Task: estimate the RPBE//r2SCAN+rVV10 result for the reaction GeH3Cl(g) → GeH3* + Cl* (dissociative adsorption) at two bonded surface atoms (bare Ge and bare Ge) on otherwise hydrogen-covered germanium (110) surface (lateral cell area of 1.36 nm²) (remark: not checked against measurements).
Answer: adsorption energy prior to reaction, negative for binding 0.19 eV and reaction energy from separated reactants to product -0.95 eV

Task: estimate the r2SCAN+rVV10 result for the reaction Si(SiH3)4(g) + H* → Si(SiH3)3* + SiH4(g) (exchange with a surface group; the two bonds swap partners) at a surface Si atom on H-covered Si(001)-2×1 (2.36 nm² cell) (remark: not checked against measurements).
Answer: adsorption energy prior to reaction (negative values indicate binding) -0.53 eV, reaction energy from separated reactants to separated products -0.54 eV, energy change on going from infinitely separated reactants to surface-bound products, before any desorb -0.56 eV and ΔE_des (gaseous product) 0.03 eV

Task: estimate the RPBE//r2SCAN+rVV10 result for the etch step *AlCl2 + HCl(g) → *AlCl2-Cl + H (on 1 Cl) (HCl splitting its H-Cl bond; once the site has reacted with 2 HCl) on bare α-Al2O3(1-102) (1.22 nm² cell) (remark: not checked against measurements).
Answer: pre-reaction adsorption energy (negative = favorable) -0.19 eV

Task: estimate the HSE06-D3(BJ)//r2SCAN+rVV10 result for the reaction Mg-O-H* + LaCp3 → Mg-O-La(C5H5)2* + CpH (next cycle's ligand exchange; following O-H* + MgCp2 → O-Mg(C5H5)* + CpH and then O-Mg(C5H5)* + H2O → O-Mg(OH)* + CpH; the grafted Mg is bonded to two O and one OH of the surface) on OH-terminated α-cristobalite SiO2(101) with 4.9 OH nm⁻² as single silanols (lateral cell size 1.63 nm²) (remark: not checked against measurements; the reference surface relaxed to a lower form; the starting fragment isn't quite the equation's).
Answer: adsorption energy prior to reaction (negative values indicate binding) -1.43 eV, reaction energy from separated reactants to separated products -1.23 eV, energy change on going from infinitely separated reactants to surface-bound products, before any desorb -1.51 eV and ΔE_des (gaseous product) 0.28 eV